First-principles data

compound & symmetry & theory & ρ [g/cm3] & average nearest-neighbor distance [Å] & a [Å] & lattice constant c [Å] & ⟨d⟩ from the Hf site to its 8 NNs [Å] \\
\hline
HfAu2Al & P63/mmc & r2SCAN & 13.67 & 2.721 & 4.410 & 8.644 & 2.908 \\